## rubidium manganese telluride (Rb2MnTe2) in Ibam, orthorhombic
r2SCAN+rVV10 results
root-mean-square displacement of Rb along one axis at 298 K: 0.169 Å
root-mean-square displacement of Mn along one axis at 298 K: 0.141 Å
root-mean-square displacement of Te along one axis at 298 K: 0.152 Å

## cesium rubidium gold antimonide (CsRbAuSb) in P21/m, monoclinic
r2SCAN+rVV10 results
root-mean-square displacement of Cs along one axis at 298 K: 0.195 Å
root-mean-square displacement of Rb along one axis at 298 K: 0.180 Å
root-mean-square displacement of Au along one axis at 298 K: 0.173 Å
root-mean-square displacement of Sb along one axis at 298 K: 0.167 Å